When a random alloy of DyCo0.5Ru0.5Si in Pnma is calculated with r2SCAN, the ΔEf is -0.79 eV/atom. We ran HSE06 on a Cl-on-O substitution in CaHAsO₄·H₂O in Pbcn (site 8d at 0.11 0.01 0.66) and found that its transition level (−1/+1) above Ev is 4.04 eV and its transition level (−1/+1) below Ec is 2.24 eV. We ran HSE06 on ordered Mg₀.₅Hg₀.₅SiAs₂ (110) in I4̄ (outermost layer As, subsurface HgSi, from the bulk band edges) and found that its EA is 4.07 eV. We ran r2SCAN on MgB₂C₂ (111) in Cmce (outermost layer B, subsurface C, B, C and BC) and found that its calculated band gap at the surface is 1.30 eV.